Compound  Functional  Remark  Result
single Ru adatom on the Cu_0.75Ga_0.25 top layer of Cu(111)  transition-state theory on r²SCAN+rVV10  not checked against measurements; the added element's arrangement is assumed; only a scale, as the barrier is under 3 kT  single-path hopping rate in the most favourable direction at 250 °C 1.5e+11 s⁻¹; single-path hopping rate in the most favourable direction at 400 °C 2.7e+11 s⁻¹
single Cu adatom on 4H-SiC(0001), with one H on each top Si atom  transition-state theory on rev-vdW-DF2 with r²SCAN+rVV10's prefactor  the same calculation in r2SCAN+rVV10 missed its lab check on barriers; only a scale, as the barrier is under 3 kT  single-path hopping rate in the most favourable direction at 25 °C 3.2e+11 s⁻¹; single-path hopping rate in the most favourable direction at 100 °C 4.3e+11 s⁻¹; single-path hopping rate in the most favourable direction at 250 °C 6e+11 s⁻¹; single-path hopping rate in the most favourable direction at 400 °C 7.2e+11 s⁻¹
H/β-Mo2N(001) (single adatom, clean surface)  transition-state theory on RPBE with rev-vdW-DF2's prefactor  the same calculation in r2SCAN+rVV10 missed its lab check on barriers  single-path hopping rate in the most favourable direction at 25 °C 1.2e+08 s⁻¹; single-path hopping rate in the most favourable direction at 100 °C 1.3e+09 s⁻¹; single-path hopping rate in the most favourable direction at 250 °C 2.1e+10 s⁻¹; single-path hopping rate in the most favourable direction at 400 °C 9.5e+10 s⁻¹
H adatom on Al(111)  transition-state theory on RPBE with r²SCAN+rVV10's prefactor  the same calculation in r2SCAN+rVV10 missed its lab check on barriers  single-path hopping rate in the most favourable direction at 25 °C 5.8e+10 s⁻¹; single-path hopping rate in the most favourable direction at 100 °C 1.9e+11 s⁻¹; single-path hopping rate in the most favourable direction at 250 °C 7.7e+11 s⁻¹
single Co adatom on Ta(110) covered by one pseudomorphic W layer  transition-state theory on r²SCAN+rVV10  not checked against measurements; the added element's arrangement is assumed  single-path hopping rate in the most favourable direction at 25 °C 460 s⁻¹; single-path hopping rate in the most favourable direction at 100 °C 38000 s⁻¹; single-path hopping rate in the most favourable direction at 250 °C 5.9e+06 s⁻¹; single-path hopping rate in the most favourable direction at 400 °C 9.7e+07 s⁻¹
single Pb adatom on a MoS2 monolayer  transition-state theory on r²SCAN+rVV10  this method missed its lab check on barriers; the prefactor is assumed, and may be tenfold off; only a scale, as the barrier is under 3 kT  single-path hopping rate in the most favourable direction at 400 °C 8.9e+11 s⁻¹
individual molybdenum atom adsorbed on the (0001) surface of cobalt under an equibiaxial compressive strain of 3%  transition-state theory on r²SCAN+rVV10 with RPBE's prefactor  not checked against measurements; only a scale, as the barrier is under 3 kT  single-path hopping rate in the most favourable direction at 400 °C 1.7e+11 s⁻¹
a single W adatom on Ru(0001) under 1.5% of biaxial tension  transition-state theory on RPBE with r²SCAN+rVV10's prefactor  not checked against measurements  single-path hopping rate in the most favourable direction at 25 °C 210 s⁻¹; single-path hopping rate in the most favourable direction at 100 °C 22000 s⁻¹; single-path hopping rate in the most favourable direction at 250 °C 4.4e+06 s⁻¹; single-path hopping rate in the most favourable direction at 400 °C 8.4e+07 s⁻¹
lone Cu atom adsorbed on Rh(111) with both in-plane lattice constants expanded by 1.5%  transition-state theory on PBEsol  not checked against measurements  single-path hopping rate in the most favourable direction at 25 °C 1.6e+10 s⁻¹; single-path hopping rate in the most favourable direction at 100 °C 4.2e+10 s⁻¹
single W adatom on W(110) with 25% of the surface-layer atoms replaced by Sn  transition-state theory on PBEsol with r²SCAN+rVV10's prefactor  not checked against measurements; the added element's arrangement is assumed  single-path hopping rate in the most favourable direction at 25 °C 4.7e-27 s⁻¹; single-path hopping rate in the most favourable direction at 100 °C 2.8e-19 s⁻¹; single-path hopping rate in the most favourable direction at 250 °C 2e-10 s⁻¹; single-path hopping rate in the most favourable direction at 400 °C 1.6e-05 s⁻¹
adsorbed Ti monomer on the p(2×2) buckled-dimer phase of clean Si(100)  transition-state theory on rev-vdW-DF2 with r²SCAN+rVV10's prefactor  the same calculation in r2SCAN+rVV10 missed its lab check on barriers; assumes that the spin changes freely along the path  single-path hopping rate in the most favourable direction at 25 °C 3.5e-14 s⁻¹; single-path hopping rate in the most favourable direction at 100 °C 7.2e-09 s⁻¹; single-path hopping rate in the most favourable direction at 250 °C 0.0083 s⁻¹; single-path hopping rate in the most favourable direction at 400 °C 19 s⁻¹
single Cu atom adsorbed on clean ZrN(100)  transition-state theory on r²SCAN+rVV10  this method missed its lab check on barriers; the program warned about an electronic state; only a scale, as the barrier is under 3 kT  single-path hopping rate in the most favourable direction at 25 °C 4.5e+11 s⁻¹; single-path hopping rate in the most favourable direction at 100 °C 5.7e+11 s⁻¹; single-path hopping rate in the most favourable direction at 250 °C 7.6e+11 s⁻¹; single-path hopping rate in the most favourable direction at 400 °C 8.9e+11 s⁻¹